First-principles data

Compound & Space group & System & Method & Remark & Surface energy [J/m²] \\
\hline
ZrTaW2C4 & P21/m & (010) surface, 6.2 Å film & GGA-PBEsol & - & 3.12 \\
(010) SrZn2Al5 surface & Immm, orthorhombic & thickness t = 18.3 Å & GGA-PBEsol & - & 0.94 \\
(11-20) Cd2Zn2S3Te surface & R3m, rhombohedral & thickness t = 10.1 Å & WC & doubtful: it includes the strain energy of another functional's geometry & 0.26 \\
(100) CdZnSSe surface & Pmn21, orthorhombic & thickness t = 8.1 Å & GGA-PBEsol & - & 0.36 \\
Sn2Se3 & Pnma & (010) surface, 6.0 Å film & LDA & doubtful: it includes the strain energy of another functional's geometry & 0.52 \\
(001) RuAsTe surface & P21/c, monoclinic & thickness t = 8.8 Å & HSE06 & doubtful: it includes the strain energy of another functional's geometry & 1.20 \\
(110) PtPd4 surface & I4/m, tetragonal & thickness t = 8.7 Å & MACE-MPA-0 (machine-learned potential) & - & 1.76 \\
YNiCuSi2 & I-4m2 & (100) surface, 5.9 Å film & r²SCAN+rVV10 & - & 2.09 \\
(10-10) BaCa3Pd surface & P63/mmc, hexagonal & thickness t = 14.1 Å & PET-MAD-S 1.6 (machine-learned potential) & - & 0.36 \\
(11-20) Sc3GeS2 surface & P-3m1, trigonal & thickness t = 7.4 Å & HSE06 & doubtful: it includes the strain energy of another functional's geometry & 1.25 \\
(010) BaSn5Te6 surface & C2/m, monoclinic & thickness t = 20.4 Å & GGA-PBEsol & - & 0.39 \\
(100) Ti2Al3 surface & I4/mmm, tetragonal & thickness t = 4.2 Å & PET-OMAD-S (machine-learned potential) & - & 1.73 \\